Simulation summary

We ran r2SCAN on gallium-site silicon in wurtzite GaN (q = +1) and found that its off-center displacement of Si is 0.00 Å.
When aluminum-site silicon in zinc-blende AlAs (F-43m) (q = +1) is calculated with r2SCAN, the off-center displacement of Si is 0.00 Å.
When arsenic-site silicon in cubic BAs (q = -1) is calculated with r2SCAN, the off-center displacement of Si is 0.00 Å.
When Si on As's site in zinc-blende InAs (F-43m) (charge -1) is calculated with r2SCAN, the off-center displacement of Si is 0.00 Å.